SrRu2Ge2 (I4/mmm)
functional: HISS
computed band-gap energy: 0.00 eV

TaW3Nb2 (Cmm2)
functional: DFT (r2SCAN)
V/N: 16.9 A^3/atom

alpha-Ti (P63/mmc), -1% uniaxial strain along [0001]
functional: DFT-PBEsol
basal-plane resistivity scaling figure of merit (ρ_0λ): 11.89 10⁻¹⁶ Ω m²
ρλ figure of merit for c-axis transport: 9.977 10⁻¹⁶ Ω m²
ΔE vs. the undeformed cell: 0.539 meV atom⁻¹
uniaxial stress (+ tensile, − compressive): -1.419 GPa

MgPd2Ga (P6_3/mmc)
functional: MACE-MPA-0 (machine-learned potential)
V/N: 17.2 A^3/atom